Computed values

| Crystal | System | Functional | Remark | Reactive adsorption energy from the gas (negative if exothermic) [eV] |
|---|---|---|---|---|
| SiH2I2 on clean Si(100)-p(2×2) with buckled dimers | coverage 0.85 per nm², reacted: split into SiH2I (on Si) and I (on Si), 1 I-Si bond opened | RPBE-D3//r²SCAN+rVV10 | the same calculation in r2SCAN+rVV10 missed its lab check; other products may be lower | -2.68 |
| NF3 on unpassivated C54-TiSi2(001) | coverage 0.64 per nm², reacted: split into N (on Si and Ti), F (on Si) and 2 × F (on Ti), 3 F-N bonds opened | rev-vdW-DF2 | not checked against measurements; the thin slab distorts; the surface is metastable, as it has a lower form; other products may be lower | -12.84 |
| CF2 adsorbed on hydroxylated monoclinic HfO2(-111), with 2.3 terminal OH, 2.3 bridging OH and 2.3 H2O per nm² | coverage 0.76 per nm², reacted: split into CF (on O) and F (on Hf), 1 C-F bond opened | rev-vdW-DF2//r²SCAN+rVV10 | not checked against measurements; other products may be lower | -2.03 |
| MoOCl4 adsorbed on dried amorphous SiO2, with strained, exposed Si and 1.4 free OH per nm² | coverage 0.69 per nm², reacted: its Mo on 1 O, its O on 1 Si, inserted into a surface bond, and in the surface 1 Si-O bond opened | RPBE-D3//r²SCAN+rVV10 | the same calculation in r2SCAN+rVV10 missed its lab check; one small patch, and a learned potential made the glass; the surface is metastable, as it has a lower form; other products may be lower | -1.10 |
| HF adsorbed on bare amorphous InGaZnO4 | coverage 0.86 per nm², reacted: split into F (on In and Zn) and H (on O), 1 F-H bond opened | rev-vdW-DF2//r²SCAN+rVV10 | not checked against measurements; one small patch, and a learned potential made the glass; other products may be lower | -1.49 |
| atomic F adsorbate on Ge(110) capped with one H per top Ge atom | coverage 0.74 per nm², reacted: HF (with H from the surface, unbound) | RPBE-D3//r²SCAN+rVV10 | not checked against measurements; other products may be lower | -3.17 |
| Ni(111) with adsorbed TiCl4 and no other surface species or termination layer | coverage 1.20 per nm², reacted: split into TiCl3 (on Ni) and Cl (on Ni), 1 Ti-Cl bond opened | rev-vdW-DF2 | the same calculation in r2SCAN+rVV10 missed its lab check; other products may be lower | -2.14 |
| H2S adsorbed on bare ZrN(100) | coverage 0.73 per nm², reacted: split into SH (on Zr) and H (on Zr), 1 S-H bond opened | RPBE | the same calculation in r2SCAN+rVV10 missed its lab check; other products may be lower | -1.38 |
| HfCl4 adsorbed on the clean IrO2(110) surface | coverage 0.83 per nm², reacted: split into HfCl3 (on Ir and O) and Cl (on Ir), 1 Hf-Cl bond opened | vdW-DF2 | the same calculation in r2SCAN+rVV10 missed its lab check; the thin slab distorts; other products may be lower | -4.16 |
| Ta(110) with adsorbed GeH4 and no other surface species or termination layer | coverage 0.81 per nm², reacted: split into GeH (on Ta) and 3 × H (on Ta), 3 Ge-H bonds opened | RPBE | the same calculation in r2SCAN+rVV10 missed its lab check | -4.26 |
| ZnMe2 adsorbed on bare RuAl(110) | coverage 1.00 per nm², reacted: split into ZnCH3 (on Ru) and CH3 (on Al and Ru), 1 Zn-C bond opened | rev-vdW-DF2 | the same calculation in r2SCAN+rVV10 missed its lab check; other products may be lower | -1.95 |
| HBr adsorbed on the amorphous Al2O3 surface carrying 7.2 OH per square nanometre | coverage 0.90 per nm², reacted: split into Br (unbound) and H (on O), 1 Br-H bond opened | ωB97M-V//r²SCAN+rVV10 | not checked against measurements; one small patch, and a learned potential made the glass; the surface is metastable, as it has a lower form; other products may be lower | -1.44 |
| SiH2(NMe2)2 adsorbed on bare Ru(0001) | coverage 0.99 per nm², reacted: split into SiC4H13N2 (on Ru) and H (on Ru), 1 Si-H bond opened | r²SCAN+rVV10 | this method missed its lab check; other products may be lower | -4.22 |
| 1,2,4-triazole adsorbed on W(110), with half a layer of O in threefold hollows (2×1) | coverage 0.88 per nm², reacted: split into C2H2N3 (on W) and H (on W), 1 C-H bond opened | r²SCAN+rVV10 | not checked against measurements; other products may be lower | -2.20 |
| Mo(110) with adsorbed H2S and no other surface species or termination layer | coverage 0.89 per nm², reacted: split into S (on Mo) and 2 × H (on Mo), 2 S-H bonds opened | RPBE | the same calculation in r2SCAN+rVV10 missed its lab check; other products may be lower | -3.80 |
| AlMe3 adsorbed on Si0.5Ge0.5(100), with OH on each dimer's Si and H on its Ge, on alternate sides of the row | coverage 0.82 per nm², reacted: split into AlC2H7O (with OH from the surface, unbound) and CH3 (on Si), 1 Al-C bond opened | HSE06-D3//r²SCAN+rVV10 | not checked against measurements; one random arrangement of the alloy; counts from the monomer, though the vapour can be largely dimers; other products may be lower | -1.78 |
| Ir(111) with adsorbed H2Se and no other surface species or termination layer | coverage 0.98 per nm², reacted: split into Se (on Ir) and 2 × H (on Ir), 2 Se-H bonds opened | r²SCAN+rVV10 | this method missed its lab check; other products may be lower | -3.68 |
| clean c-TaN(100) substrate, distorted, after CF3 adsorption | coverage 0.65 per nm², reacted: split into CF2 (on Ta) and F (on Ta), 1 C-F bond opened | rev-vdW-DF2 | the same calculation in r2SCAN+rVV10 missed its lab check; the thin slab distorts; the surface is metastable, as it has a lower form; other products may be lower | -4.01 |
| W(CO)6 adsorbed on β-Si3N4(0001) with 6.0 NH2 and 6.0 NH per nm² | coverage 0.67 per nm², reacted: WC6H2NO6 (with NH2 from the surface, on Si) | HSE06-D3//r²SCAN+rVV10 | not checked against measurements; other products may be lower | -0.59 |
| Ti(0001) with adsorbed XeF2 and no other surface species or termination layer | coverage 0.84 per nm², reacted: split into Xe (unbound) and 2 × F (on Ti), 2 Xe-F bonds opened | vdW-DF2 | the same calculation in r2SCAN+rVV10 missed its lab check | -9.86 |
| dicobalt hexacarbonyl tert-butylacetylene adsorbed on hydroxylated monoclinic ZrO2(-111), with 4.5 bridging OH per nm² | coverage 0.75 per nm², reacted: 1 of its O on 1 Zr, 1 of its Co on 1 O, rearranged, and in the adsorbate 1 Co-C bond opened and 1 C-C and 1 Co-C bonds formed, and in the surface 1 Zr-O bond opened | RPBE-D3//r²SCAN+rVV10 | not checked against measurements; other products may be lower | -0.95 |
| SiH2Cl2 on GaN(0001) with 75% of top Ga sites capped by OH and 25% by H2O | coverage 0.95 per nm², reacted: split into SiOH3Cl (with OH from the surface, unbound) and Cl (on Ga), 1 Si-Cl bond opened | r²SCAN+rVV10 | not checked against measurements; the slab has an unscreened polarization field; the surface is metastable, as it has a lower form; other products may be lower | -1.18 |
| Cu(111) with adsorbed BBr3 and no other surface species or termination layer | coverage 1.14 per nm², reacted: split into BBr2 (on Cu) and Br (on Cu), 1 B-Br bond opened | r²SCAN+rVV10 | this method missed its lab check; other products may be lower | -1.87 |
| SiMe3Cl adsorbed on fluorinated bixbyite In2O3(111), with 3.4 bridging F per nm² | coverage 0.56 per nm², reacted: split into SiC3H9F (with F from the surface, unbound) and Cl (on In), 1 Si-Cl bond opened | ωB97M-V//r²SCAN+rVV10 | not checked against measurements; other products may be lower | -2.03 |
| ZnEt2 adsorbed on bare α-MoO3(010) | coverage 0.77 per nm², reacted: split into Zn (on O) and C4H10 (unbound), 2 Zn-C bonds opened and 1 C-C bond formed | RPBE-D3//r²SCAN+rVV10 | not checked against measurements; electrons probably enter the slab's conduction band, so it's sensitive to the cell and method; other products may be lower | -1.71 |
| ZrCp(NMe2)3 adsorbed on hydroxylated anatase TiO2(001), with 4.7 terminal OH per nm² | coverage 0.78 per nm², reacted: ZrC11H24N3 (with H from the surface, on O) | r²SCAN+rVV10 | not checked against measurements; the real surface's reconstruction is left out; other products may be lower | -2.19 |
| AlCl3 adsorbed on bare β-Ga2O3(010) | coverage 0.73 per nm², reacted: split into AlCl2 (on Ga and O) and Cl (on Ga), 1 Al-Cl bond opened | ωB97M-V//r²SCAN+rVV10 | not checked against measurements; counts from the monomer, though the vapour can be largely dimers; the surface is metastable, as it has a lower form; other products may be lower | -4.74 |
| InMe3 adsorbed on bare wurtzite ZnO(10-10) | coverage 0.75 per nm², reacted: split into InC2H6 (on O) and CH3 (on Zn), 1 In-C bond opened | RPBE-D3//r²SCAN+rVV10 | not checked against measurements; other products may be lower | -2.06 |
| Co(0001) with adsorbed Cl2 and no other surface species or termination layer | coverage 1.19 per nm², reacted: split into 2 × Cl (on Co), 1 Cl-Cl bond opened | rev-vdW-DF2 | the same calculation in r2SCAN+rVV10 missed its lab check | -4.70 |
| Hf(NEt2)4 adsorbed on TiN(111), with a full layer of O in the places of the next N, and H on one O in three | coverage 0.62 per nm², reacted: HfC16H42N4 (with H2 from the surface, on O) | vdW-DF2 | not checked against measurements; an idealized termination; other products may be lower | -2.15 |